Q: What does HSE06 hybrid DFT give for neutral Hf_Ir in HfIr₃B₄ [P6₃/m] (32-atom simulation cell, with respect to the elemental phases) (remark: doubtful: it includes the strain energy of another functional's geometry)?
A: The defect formation energy is 0.62 eV.

Task: estimate the AM05 result for Ag₅Cu [Amm2] (remark: doubtful: it includes the strain energy of another functional's geometry).
Answer: formation energy from the elements 0.07 eV/atom

Task: estimate the MEAM (force field) result for the (10-10) surface of Pt3Cu2 [P-3m1] (4.7 Å film).
Answer: surface energy σ 1.90 J m⁻²

Q: What does r2SCAN meta-GGA give for Zr_Sc in Sc₂IrCu [Fm-3m] (1 out of 16)?
A: The a-axis length is 6.453 Å, the mean dopant-site bond length (CN = 8) is 2.781 Å and the lattice volume change on a per-atom basis is 0.463 %.

Q: What does HSE06 hybrid DFT give for YAuAl [Pnma] (remark: doubtful: it includes the strain energy of another functional's geometry)?
A: The formation energy from the elements is -0.89 eV/atom.

Task: estimate the SCAN+rVV10 result for InGa3V4O16 [C2] (remark: doubtful).
Answer: hole effective mass (harmonic mean over directions) 1.228 m₀

Task: estimate the TASK result for the (001) surface of BaScTe3 [C2/m] (8.1 Å film).
Answer: CBM depth below vacuum 4.04 eV

Task: estimate the r2SCAN meta-GGA result for a VTaO₄(010) slab [P2₁/c] (7.0 Å thick film).
Answer: maximum spin magnetic moment on a single atom 1.670 μB

Q: What does DFT (PBEsol) give for ScFeCo₂C [P4/mmm]?
A: The mean density of states in a window of roughly ±0.4 eV centred on E_F is 0.678 states/eV per atom, the spin polarization ratio near the Fermi energy is -25.49 %, the Voigt–Reuss–Hill shear modulus is 121.8 GPa, the Young's modulus (Voigt–Reuss–Hill average) is 311.4 GPa, the C11 is 443.9 GPa and the C12 is 128.9 GPa.

Task: estimate the BEEF-vdW result for O_S in Cu₃AsS₄ [P-43m] (1 out of 16).
Answer: mean density of states in a window of roughly ±0.4 eV centred on E_F 0.382 states/eV per atom

Task: estimate the r2SCAN+rVV10 result for Co₂Cu₂In₂BiSb [Pm].
Answer: mean density of states in a window of roughly ±0.4 eV centred on E_F 0.529 states/eV per atom

Q: What does DFT (PBEsol) give for Sn₂Ge₃C [P3m1]?
A: The average volume per atom is 22.3 A^3/atom.

Task: estimate the TASK result for a SrRu₂Ge₂(100) slab [I4/mmm] (8.6 Å thick film).
Answer: mean density of states in a window of roughly ±0.2 eV centred on E_F 0.342 states/eV per atom

Q: What does r2SCAN meta-GGA give for ordered Sn₀.₂₅Si₀.₂₅Ge₀.₅ [P-4m2]?
A: The calculated energy gap between occupied and unoccupied states is 0.000 eV.

Q: What does HSE06 hybrid DFT give for neutral Cu_Ni in NiCu₂ [P-3m1] (supercell of 27 atoms)?
A: The mean density of states in a window of roughly ±0.4 eV centred on E_F is 0.233 states/eV per atom, the spin polarization ratio near the Fermi energy is -28.34 % and the maximum spin magnetic moment on a single atom is 0.868 μB.

Task: estimate the r2SCAN+rVV10+SOC result for Se substituting for Te (site 1 of 3) in W3MoS5Te3 [P3m1] (1 in 9).
Answer: ΔE_sub -0.96 eV